[HSE06 with independent particles, at long wavelengths] zirconium phosphite (Zr(HPO₃)₂) in P-3m1, wavelength: 589: long-wave refractive index by independent particles on HSE06's bands = 1.67, long-wave birefringence by independent particles on HSE06's bands = 0.062